Calculated properties

compound	symmetry	system	method	remark	result
clean W(110) surface	-	reaction [C4H7O]* + Hf(MeCp)2Me(OMe) → Me* + [C4H7O]Hf(MeCp)2(OMe)* (Hf(MeCp)2Me(OMe) = methoxo(methyl)bis(methylcyclopentadienyl)hafnium) at a full inhibitor layer of butanal (bound by butanal → C4H7O* + ½ H2; 4.0 per nm²), less one molecule per cell,, at a gas pressure of 10 Pa, in a 1.48 nm² simulation cell	transition-state theory on optB88-vdW//r2SCAN+rVV10	not checked against measurements; from a constrained structure, not a true saddle; the product can fall back, so it assumes a further step that takes 1 s; with estimated vibrations	lg(r_net / s⁻¹) per site, competing pathways excluded, T = 150 °C -4.2; lg(r_net / s⁻¹) per site, competing pathways excluded, T = 250 °C -5.9; lg(r_net / s⁻¹) per site, competing pathways excluded, T = 350 °C -7.7
Si_Ru substitution at the Σ3 (111)[1-10] STGB in CsCl-type RuAl	-	1.62 solutes per nm² of boundary	GGA-PBEsol	not checked against measurements	E_seg (best site, relative to the matching site in bulk RuAl, negative if bound) -1.41 eV
monoclinic GaInO4Zn	P2/m, monoclinic	zinc-on-indium antisite defect, cation-ordered structure, In site coordinated by 6 O, average distance 2.19 Å, total magnetic moment 2 μB for q = +1 and 1 μB for q = 0	DD-r2SCAN	from an extrapolated curve; such values missed their lab check	ΔE_rel at q = +1, initial geometry q = 0 0.84 eV; Huang–Rhys factor on the q = +1 potential energy surface, starting from the q = 0 structure 36
the gas-phase reaction [BH2(NEt2)]2 → 2 BH2(NEt2)	-	-	ωB97M-V//PBE0-D3(BJ)	not checked against measurements	ΔH_298K of dissociation 88.1 kJ mol⁻¹; reaction Gibbs free energy at 298 K and 1 bar 20 kJ mol⁻¹; reaction Gibbs free energy at 500 K and 1 bar -26 kJ mol⁻¹; reaction Gibbs free energy at 700 K and 1 bar -71 kJ mol⁻¹
Cu-decorated Σ5 (310)[001] symmetric tilt GB in face-centred cubic Rh	-	taking the place of rhodium atoms, 4.38 solute atoms per square nanometre	r²SCAN	-	minimum Cu–Rh separation 2.38 Å; Bader charge of the Cu solute 0.19 e; GB expansion along the plane normal, referenced to the clean GB -0.11 Å
hydroxylated monoclinic HfO2 (-111) facet with 2.3 terminal OH and 2.3 μ-OH groups per nm²	-	As atom (bonded to 3 H, and to Hf of the surface) of intact adsorbed AsH3, coverage = 0.76/nm2	PBEsol ΔSCF on r2SCAN+rVV10 geometries	its lab check passed, but had no case like this; its calibration, in a metal, may not carry over	As 3d5/2 core-electron binding energy (CEBE) from the adsorbate-free substrate's vacuum level on a scale anchored to one measured line 48.02 eV
Cl atom loss from gaseous MoCl2Br3 to form MoClBr3	-	-	B2GP-PLYP-D3(BJ)//ωB97X-D3(BJ)	not checked against measurements	bond dissociation energy at 0 K 2.04 eV
clean α-Al2O3(0001) surface	-	surface Al atom (bonded to 3 O, and to F of the adsorbate; 0.6 Å above the adsorbate-free surface's top heavy atom) beside intact adsorbed WF6, coverage = 0.73/nm2	r2SCAN ΔSCF on r2SCAN+rVV10 geometries	its lab check passed, but had no case like this; partly dissociated, with a bond stretched by over 18%; at best metastable, as a reacted form is lower; a bond of the surface opens	Al 2p3/2 core-level shift with respect to the substrate line 0.76 eV; Al 2p3/2 initial-state shift vs. the substrate line 0.27 eV; final-state (screening) contribution to the Al 2p3/2 binding energy shift from the substrate line 0.49 eV
Sn at the Mo/SiO2 coincidence phase boundary, (110) plane of Mo against the O-terminated (0001) plane of α-quartz SiO2	-	one solute atom per 1.19 nm², with SiO2 strained -0.9% and -4.3% to fit a 17:6 surface-cell match at 4.7° rotation	r²SCAN	this method missed its lab check; an idealized interface, with no sites tried inside the SiO2; the partner has distorted; the conductor would break within itself first; the fracture surfaces are metastable; the bare oxygen-rich face may have a lower form	Rice-Wang embrittlement energy per solute atom, signed negative for embrittlers and positive for cohesion enhancers, solute ending up on the Mo fracture surface -3.26 eV; segregation-induced change in ideal work of fracture per unit area, solute ending up on the Mo fracture surface -0.44 J/m^2
monoclinic (P21/c) ZrO2 with Y on 6.25% of the cation sites, Sc on 6.25% of the cation sites and compensating vacancies on 3.12% of the O sites	-	stress-free, one quasi-random Zr28Y2Sc2O62 cell	HSE06 on r2SCAN+rVV10 geometries	not checked against measurements; a more distorted form of the stress-free polar phase is lower	energy above the polar orthorhombic phase (Pca2_1) -55.3 meV per formula unit
a-HfO2/a-In3GaZn2O8 interface with a nearby oxygen vacancy	-	3.4 Å from interface 1 in a-HfO2, coordinated by 3 Hf	HSE	one site in one model; one charge is only metastable; not converged with the cell's size; this method missed its lab check	+1/0 CTL referenced to the VBM of amorphous In3GaZn2O8 3.20 eV; Ec − E(+1/0), amorphous In3GaZn2O8 -0.94 eV; +1/0 CTL referenced to the VBM of amorphous HfO2 3.65 eV; Ec − E(+1/0), amorphous HfO2 1.90 eV
reaction Ru(Me-amd)2(CO)2(g) + 2 BH3(g) → Ru(s) + 2 BH2N(C(CH3)(NCH3))(CH3)(g) + 2 CO(g) + H2(g)	-	Me-amd: N,N'-dimethylacetamidinate	ωB97M-V with measured sublimation enthalpies	this method missed its lab check	enthalpy of reaction at 298 K -2.43 eV
methylated amorphous SiO2 (a model of SiOCH), with 2.8 Si-CH3 and 1.4 OH per nm²	-	reaction O-H* + MoCl5 → O-MoCl4* + HCl, 1.45 nm² cell, gas at 10 Pa	transition-state theory on rev-vdW-DF2//r2SCAN+rVV10	this method missed its lab check on sticking probabilities; one patch of a glass that a learned potential made; the slab may have a lower form	lg(r_net / s⁻¹) per site, competing pathways excluded, T = 150 °C 0.2; lg(r_net / s⁻¹) per site, competing pathways excluded, T = 250 °C 0.0; lg(r_net / s⁻¹) per site, competing pathways excluded, T = 350 °C -0.2; lg(r_net / s⁻¹) per site, competing pathways excluded, T = 450 °C -0.3
atomic I adsorbed on Al-terminated θ-CuAl2(001) precovered with 13.7 O per nm²	-	1.46 nm² surface supercell	r2SCAN+rVV10//rev-vdW-DF2	the same calculation in rev-vdW-DF2 missed its lab check on clean surfaces; the surface itself rearranges; the layer rearranges into a lower form than its reference; the layer has a lower arrangement that the search missed; may include a further rebuilding of the surface	adsorbate binding energy (negative = attractive) -3.35 eV; shift in adsorption energy vs. the clean surface (positive if weaker) -0.37 eV
gaseous Ru(CNMe)⁻	-	anion of: (methyl isocyanide)ruthenium	ωB97M-V//ωB97X-D3(BJ)	-	ground-state spin multiplicity (2S + 1) 2
β-Si3N4(0001) (6.0 NH2/nm², 6.0 NH/nm²)	-	C atom (in C4H10Ga; bonded to 3 H and C; one of 2 alike) of the adsorbed product of the step N-H* + GaEt3 → N-GaEt2* + C2H6, coverage = 0.67/nm2	r2SCAN on r2SCAN+rVV10 geometries	the product may have lower forms	ground-state partial charge on C from Bader analysis 0.00 e; final-state Bader charge of C, including the core-hole charge -1.09 e; number of electrons gained by the adsorbate on core-hole formation from Bader analysis, which overestimates the charge transfer 0.14
diffusion of the pair of substitutional Al and a vacancy on Ti sites in bulk rock-salt TiN	-	-	RPBE	not checked against measurements	barrier to migration 3.48 eV
(2×1)-reconstructed Si(001) slab with the remaining surface sites capped by Cl atoms	-	reaction SnH4(g) → SnH3* + H* (dissociative adsorption) at the two atoms of one dimer (bare Si and bare Si), 2.36 nm² surface cell	r2SCAN+rVV10	-	change in the supercell dipole moment along the outward surface normal from the pre-reaction surface to the TS 0.52 e Å; net Hirshfeld charge on the reacting Sn centre at the saddle point 0.46 e; net Hirshfeld charge on the reacting H centre at the saddle point -0.07 e; change in the cell's outward dipole (with the products adsorbed, from the surface before the step) 0.13 e Å
one germanium atom incorporated on the molybdenum sublattice of Mo3Si at 1.5 Å below the silicon-terminated (110) face	-	Ge does not stay on-site when relaxed	rev-vdW-DF2	-	z(Ge) − z(top atoms of clean surface) -0.43 Å; Δr(Ge) relative to the lattice site 1.10 Å; Ge–Si nearest-neighbour distance 2.42 Å; Ge–Mo nearest-neighbour distance 2.58 Å; Ge Bader charge -0.31 e; maximum relaxation distance of any host atom 0.20 Å
Ga atom inserted into amorphous Ta4N5	-	initially placed in the largest voids and relaxed, averaged over sites	PBEsol on r2SCAN geometries	not checked against measurements; a learned potential made the glass; the glass settled further at some sites	solution energy relative to bulk Ga 0.87 eV
gas-phase DEA pathway from GeH2(OH)2 to the fragment anion OH⁻ and its neutral counterpart GeH2(OH)	-	-	CCSD(T)//ωB97X-D3(BJ)	not checked against measurements	0 K thermochemical limit for the reaction 2.75 eV
wurtzite Ga0.75Sc0.25N doped with 2.08% B on the cation sites	-	fully relaxed Ga35Sc12BN48 supercell, one special quasi-random structure	r²SCAN	the same calculation in r2SCAN+rVV10 missed its lab check	ion-clamped dielectric constant perpendicular to c 5.68; high-frequency relative permittivity ε∞ along c 5.85
gaseous SiEt3	-	-	PBE0-D3(BJ)	-	total dipole moment 0.77 D; ε_HOMO -5.15 eV; calculated frontier orbital energy gap 3.63 eV; ZPVE 515.9 kJ mol⁻¹; entropy at 298 K and standard pressure 429 J/(mol K); harmonic vibrational frequency of the most intense IR band 3039 cm^-1
AsH3 adsorbed on θ-TaN(0001), with a full layer of NH in the places of the next N	-	coverage 1.12 per nm², intact	r2SCAN+rVV10	not checked against measurements; an idealized termination	electronic adsorption energy ΔE_ads, exothermic negative -0.23 eV
cubic Nb	Im-3m, cubic	shear plane (112), shear direction [-1-11], remaining stresses zero	r²SCAN	the structure may change to another form before the highest stress	change in volume when sheared to 2.4% strain 0.0 %; change in volume when sheared to 3% strain 0.0 %; change in volume when sheared to 3.5% strain 0.1 %; change in volume when sheared to 5.2% strain 0.1 %; change in volume when sheared to 7% strain 0.1 %; change in volume when sheared to 10.5% strain 0.3 %
amorphous carbon-doped silicon oxide (SiCOH) with a methyl/Si molar ratio of one third (represented by Si30C10O55H30)	-	one triplet O2 molecule, at the limiting aperture of a single model cell, centered 1.83 Å from the closest atom of the undeformed glass, with a nearest contact of 2.46 Å from diffusant O to network H	PBE0-D3(BJ) on r2SCAN+rVV10 geometries	not checked against measurements; the glass is a bond-switching model; the search can miss sites where the gas takes an electron or reacts	permeation barrier (highest point on the lowest-barrier path through the glass, relative to the free gas) 0.02 eV; diffusion barrier (highest point on the lowest-barrier path through the glass, relative to the lowest-energy site) 0.18 eV
transition state of the gas-phase abstraction Co(tmeda)Cl2 + CH3 → Co(CH3N(CH3)CH2CHN(CH3)CH3)Cl2 + CH4	-	triplet path; tmeda: tetramethylethylenediamine	ωB97X-D3(BJ)	spin-contaminated	distance between the C and H atoms of the bond being broken 1.31 Å; order of the breaking carbon-hydrogen bond from Mayer analysis 0.51; length of the developing carbon–hydrogen bond 1.41 Å; forming-bond C-H Mayer BO 0.53
the second transition state in the aqueous cleavage of the Si-O bond of Si(OH)F2-OSiH3 (a cluster model of SiO2) by HF with acetic acid	-	3 further explicit waters, etchant at 1 mol/L, its parts already together, associative path; at this point: H transfer	ωB97M-V/SMD//B3LYP-D4	-	Wiberg index of the scissile Si–O bond to the leaving group 0.45; q_IAO(central Si) 2.01 e; IAO atomic charge on the departing O atom -0.91 e
amorphous In-Ga-Zn oxide (In:Ga:Zn = 1:2:1)	-	O atom (bonded to 2 In and 2 Zn; 3.17 Å from the defect) at an O vacancy (charge 0; the missing O was bonded to 1 In, 2 Ga and 1 Zn; nearest metals Ga at 1.6 Å, In at 1.6 Å, Zn at 1.9 Å, Ga at 3.2 Å and Ga at 3.2 Å)	r²SCAN	such values missed their lab check; a learned potential made the glass; includes a lasting rearrangement of the glass	¹⁷O quadrupole coupling constant (C_Q) -2.60 MHz; quadrupolar asymmetry parameter ηQ 0.77
CH3NCH* dissociation into CH3* and HCN* on the Si/Ti-terminated Ti5Si3(0001) surface	-	-	optB88-vdW//rev-vdW-DF2	not checked against measurements; the program warned about an electronic state; its magnetic state may differ from rev-vdW-DF2's	ΔE of reaction with adsorbates at infinite separation -1.74 eV
amorphous mixed oxide of indium, gallium and zinc in the atomic proportions 1:3:2	-	Zn atom (neighbours O at 1.92, 2.01, 2.03 and 2.25 Å; H at 1.60 Å; nearest metal Zn at 2.81 Å; 1.6 Å from the defect) at interstitial H (charge 0; as H on metal; nearest metals Zn at 1.6 Å, Ga at 2.5 Å, Zn at 2.8 Å, Ga at 3.0 Å and In at 3.2 Å)	HSE06 on r2SCAN geometries	a learned potential made the glass; the structure isn't a minimum in HSE06; the isotropic part lacks core polarization; this form is never the stable one in HSE06	A_iso(⁶⁷Zn) 24.6 MHz; ⁶⁷Zn hyperfine principal value (smallest in magnitude) 0.1 MHz; intermediate-magnitude principal value of the ⁶⁷Zn hyperfine tensor 18.6 MHz; largest-magnitude principal value of the ⁶⁷Zn hyperfine tensor 55.0 MHz
reaction NbCp(CO)2* → Nb(CO)2* + (Cp)* on Si-terminated NbSi2(10-12)	-	-	harmonic transition-state theory on RPBE//rev-vdW-DF2	a much lower path may exist; DFT didn't follow the whole path	log10 of the forward rate constant in s⁻¹ at 200 °C -5.5; log10 of the forward rate constant in s⁻¹ at 300 °C -1.9; log10 of the forward rate constant in s⁻¹ at 400 °C 0.7; log10 of the backward rate constant in site⁻¹ s⁻¹ at 300 °C and unit coverages 0.0